With r2SCAN meta-GGA, we obtain for InCeOSe2 (P4/nmm) a quadrupole coupling size (O) of 0.324 MHz and a highest NQR line (O) of 0.096 MHz. Calculations on MnCu3Se2S2 (Cmm2) with r²SCAN+SOC yield a magnetic anisotropy constant of 0.11 MJ/m³ and a magnetic anisotropy energy of 0.12 meV per magnetic atom. Calculations on Cl on O's site in RbTmO2 (R-3m) (in the growth that favours it most) with r²SCAN with HSE06 band edges (remark: further charges may be stable) yield a formation energy with Fermi level in mid gap of 1.85 eV. With r²SCAN+U+rVV10 shifted to the HSE06 gap, we obtain for CrO5P (P-1) a direct absorption at 589 nm of 22 per μm. Calculations on the IrTe2/ML GaTe contact with r²SCAN+rVV10 yield a unrelaxed work of separation of 0.301 J/m². Calculations on F on O's site next to Sr on La's site in rhombohedral LaAlO3 (R-3c) with HSE06 hybrid DFT (remark: shallow levels aren't counted) yield a highest stable charge of 1 e and a lowest stable charge of 0 e. Calculations on foordite tin niobate (on the r2SCAN structure) with an optimally tuned hybrid with spin-orbit coupling yield a theoretical least direct gap of 3.27 eV. With r²SCAN+SOC, we obtain for holes in the valence band of Cd3HgTe4 (P-4m2) (remark: The undoped crystal's own electrons and holes change the coefficient by 10 μV/K or more up to 10¹⁸ per cm³ at 600 K and up to 10¹⁹ at 900 K, and the second set's often at heavier doping and lower temperature too. Those values, of which some even have their sign reversed, hang on the gap, and on giving electrons and holes the same relaxation time. r2SCAN usually makes a gap too narrow. HSE06 gives these bands a gap of 0.84 eV) a highest power factor over relaxation time (with a coefficient of at least 100 microvolt per K, 900 K) of 23 ×10¹⁰ W/(m K² s). With r²SCAN with HSE06 band edges, we obtain for Sb on Ge's site in Ca2GeO4 (Pnma) (in the growth that favours it most) a formation energy with Fermi level in mid gap of 0.59 eV. With r2SCAN meta-GGA, we obtain for Lu3Mg/a-SiO2 (remark: a learned potential made the glass; the effective work function missed its lab check) a unrelaxed work of separation of 2.743 J/m². Calculations on holes in the valence band of ZnCu2SiSe2S2 (Fmm2) with HSE06+SOC yield a Seebeck coefficient at 900 K (doping 1e+18 per cm³) of 732 μV/K, a Seebeck coefficient at 900 K (doping 1e+19 per cm³) of 534 μV/K, a Seebeck coefficient at 900 K (doping 1e+20 per cm³) of 341 μV/K and a Seebeck coefficient at 900 K (doping 1e+21 per cm³) of 170 μV/K. With r²SCAN shifted to the HSE06 gap, we obtain for CrSrAtO6 (P312) a refractive index at 589 nm of 1.29. With r²SCAN+rVV10 with HSE06 band edges, we obtain for Fm-3m TaC(100) on Pnma BaH2(011) (remark: this method failed a lab check: a barrier's change between two metals on one substrate) an electron barrier of 0.58 eV. Calculations on PbYb (P4/mmm) with r2SCAN meta-GGA yield a plasma energy of 5.0 eV, a root mean square Fermi speed of 0.64 ×10⁶ m/s, a states of both spins at Fermi level of 0.65 per eV per atom, an electron phonon coupling lambda of 0.26, a transport electron phonon coupling of 0.34 and a phonon energy below which half of the transport coupling lies of 7.0 meV. Calculations on Bi3Ba4SbO12 (C2/m) with HSE06+SOC yield a undoped conductivity over relaxation time (best conducting, 600 K) of 2.5e-05 ×10¹⁸ per Ω m s, a undoped conductivity over relaxation time (second, 600 K) of 2.3e-05 ×10¹⁸ per Ω m s and a undoped conductivity over relaxation time (third, 600 K) of 1.7e-05 ×10¹⁸ per Ω m s. Calculations on ScHfIrGa (P4mm) with r2SCAN meta-GGA yield a quadrupole coupling size (Hf) of 336 MHz, a highest NQR line (Hf) of 72.0 MHz, a field gradient Vzz (Ir) of -9.06 ×10²¹ V/m², a field gradient's asymmetry (Ir) of 0.00, a quadrupole coupling size (Ir) of 179 MHz and a highest NQR line (Ir) of 89.3 MHz.